DFT results

N4Ta9 [R-3m, No. 166] was studied in r²SCAN, where its density equals 15.66 g/cm³, its energy above competing phases equals 15 meV/atom, its cohesive energy equals 7.92 eV/atom and its states at Fermi level equals 0.38 per eV per atom.